## monoclinic Zn3STe2 [Cc, no. 9]
r²SCAN results
formation enthalpy: -0.67 eV atom⁻¹